transition-state theory on optB88-vdW//r2SCAN+rVV10 run on a-SiO2 with an OH site density of 4.1 sites/nm², reaction O-H* + RuO4 → O-RuO3(OH)* at a full inhibitor layer of 1,2,4-triazole (bound by triazole + OH* → C2H2N3* + H2O; 3.4 per nm²), less one molecule per cell,, in-plane cell area 1.45 nm², pressure of the gas 10 Pa (remark: not checked against measurements; one patch of a glass that a learned potential made; the slab has a lower form; with estimated vibrations) finished: log10 of the surface reaction rate constant relative to the adsorbed state, k in s⁻¹, T = 250 °C = 0.0
transition-state theory on HSE06-D3(BJ)//r2SCAN+rVV10 run on amorphous Si3N4, surface groups: 4.3 NH2/nm² + 4.3 NH/nm², reaction BuSH → SBu* + H* (by S-H scission, opening one of the surface's Si-N bonds; BuSH = butanethiol), in-plane cell area 1.16 nm², pressure of the gas 10 Pa (remark: r2SCAN+rVV10 missed its lab check on sticking probabilities; its edge-sharing tetrahedra may be unusually reactive; one patch of a glass that a learned potential made; the slab has a lower form; with estimated vibrations) finished: log10 of the surface reaction rate constant relative to the adsorbed state, k in s⁻¹, T = 250 °C = 4.3